Calculated properties

Calculations on the (100) surface of LaPd6ThSe4S4 in #10 with RPBE yield a DFT (RPBE) adsorption energy for O* of 0.40 eV, an E_ads of CO (RPBE) of -1.18 eV and a relative adsorption energy Ead(O) − Ead(CO) at the RPBE level of 1.57 eV.
With RPBE, we obtain for the (111) surface of PtZn2Ga in #123 (slab: large) (remark: relaxed again to a volume 8% larger than its try's) a DFT (RPBE) adsorption energy for O* of 0.28 eV, an E_ads of CO (RPBE) of -0.46 eV and a relative adsorption energy Ead(O) − Ead(CO) at the RPBE level of 0.74 eV.
With RPBE, we obtain for Rh3In5GaTe in #42 (remark: +0.64 eV and +0.47 eV on other faces) a DFT (RPBE) adsorption energy for O* of 0.72 eV.
Calculations on the (010) surface of Mn5Fe in #65 with RPBE yield a DFT (RPBE) adsorption energy for O* of -1.25 eV, a DFT (RPBE) adsorption energy for C* of 1.03 eV and a RPBE adsorption energy difference E_ads(C) − E_ads(O) of 2.28 eV.
Calculations on the (001) surface of Cs2Ag2PdTe3 in P21/m with RPBE (remark: relaxed again to a c axis 10% longer than its try's) yield a DFT (RPBE) adsorption energy for O* of 1.49 eV.
Calculations on the (010) surface of Mn2Fe7Si3 in #2 with RPBE yield a DFT (RPBE) adsorption energy for O* of -0.86 eV, an E_ads of NH2 (RPBE) of -0.71 eV and a relative adsorption energy Ead(O) − Ead(NH2) at the RPBE level of -0.15 eV.
Calculations on the (112) surface of Pt2NiAl in #139 with RPBE yield a DFT (RPBE) adsorption energy for O* of 0.29 eV, an E_ads of CO (RPBE) of -1.43 eV and a relative adsorption energy Ead(O) − Ead(CO) at the RPBE level of 1.72 eV.
Calculations on the (111) surface of LiCu3 in Pm-3m with RPBE (remark: relaxed again to a volume 9% larger than its try's) yield a DFT (RPBE) adsorption energy for O* of 0.39 eV, an E_ads of CO (RPBE) of -0.66 eV and a relative adsorption energy Ead(O) − Ead(CO) at the RPBE level of 1.04 eV.
With RPBE, we obtain for the (001) surface of Ta5W17GeSb in #107 a DFT (RPBE) adsorption energy for O* of 0.02 eV.
With RPBE, we obtain for the (001) surface of Co2NiPt4Au2 in #12 (slab: large) a DFT (RPBE) adsorption energy for O* of 2.37 eV, an E_ads of OOH (RPBE) of 4.28 eV and a relative adsorption energy Ead(O) − Ead(OOH) at the RPBE level of -1.91 eV.
Calculations on the (001) surface of Mn3Rh4Pd2Ga2Ge in P21/m (slab: large) with RPBE yield a DFT (RPBE) adsorption energy for O* of 0.89 eV, an E_ads of CO (RPBE) of -0.79 eV and a relative adsorption energy Ead(O) − Ead(CO) at the RPBE level of 1.68 eV.
With RPBE, we obtain for the (112) surface of NiPt in #141 (slab: large) a DFT (RPBE) adsorption energy for O* of 0.89 eV.
With RPBE, we obtain for the (001) surface of YCu6Au6 in Immm a DFT (RPBE) adsorption energy for O* of 0.68 eV, an E_ads of CO (RPBE) of -0.47 eV and a relative adsorption energy Ead(O) − Ead(CO) at the RPBE level of 1.15 eV.
Calculations on the (001) surface of Au2Cd in #63 with RPBE yield a DFT (RPBE) adsorption energy for O* of 2.21 eV, an E_ads of OOH (RPBE) of 4.30 eV and a relative adsorption energy Ead(O) − Ead(OOH) at the RPBE level of -2.09 eV.
With RPBE, we obtain for the (10-11) surface of Mn9Pd10Ge8 in #160 (slab: large) a DFT (RPBE) adsorption energy for O* of 0.53 eV.
Calculations on the (011) surface of ThMn12-type DyTiFe11 in #44 with RPBE yield a DFT (RPBE) adsorption energy for O* of -1.61 eV, a DFT (RPBE) adsorption energy for C* of 1.86 eV and a RPBE adsorption energy difference E_ads(C) − E_ads(O) of 3.47 eV.